First-principles data

compound & space group & method & real permittivity ε′ at 633 nm & imaginary permittivity ε″ at 633 nm \\
\hline
CaCo$_{2}$PtSi$_{2}$ & Imma & r²SCAN & -0.80 & 19 \\